r2SCAN gives the Sc-Pd-Ag-Al compound ScPdAgAl (F$\bar{4}$3m, #216) a nearest-neighbour Ag–Al distance of 2.79 Å, a nearest-neighbour Pd–Al distance of 2.79 Å and a nearest-neighbour Sc–Pd distance of 2.79 Å.

r2SCAN predicts that the Hf-Ir compound Hf$_2$Ir (I4/mcm, #140) has a nearest-neighbour Hf–Ir distance of 2.78 Å.

r2SCAN+rVV10 predicts that Sr2Ca3Bi4 (P21/c) has a shortest Bi–Bi distance of 3.07 Å, a nearest-neighbour Ca–Bi distance of 3.13 Å and a nearest-neighbour Sr–Bi distance of 3.35 Å.

r2SCAN gives the V-W-Ru compound V$_4$WRu (Cmmm, #65) a shortest V–V distance of 2.59 Å, a nearest-neighbour V–Ru distance of 2.60 Å and a nearest-neighbour V–W distance of 2.60 Å.

r2SCAN gives MgCu2-type Ni$_2$Ce a shortest Ni–Ni distance of 2.52 Å and a nearest-neighbour Ce–Ni distance of 2.95 Å.

r2SCAN predicts that the Hf-Rh-Al compound Hf$_6$Rh$_7$Al$_{16}$ (Fm$\bar{3}$m, #225) has a nearest-neighbour Rh–Al distance of 2.49 Å and a nearest-neighbour Hf–Al distance of 2.83 Å.

r2SCAN predicts that GaCr$_4$S$_8$ (gallium chromium sulfide) (F$\bar{4}$3m, #216) has a nearest-neighbour Ga–S distance of 2.29 Å and a nearest-neighbour Cr–S distance of 2.34 Å.

r2SCAN predicts that La$_3$Ge (lanthanum germanide) (Pnma, #62) has a nearest-neighbour La–Ge distance of 3.15 Å.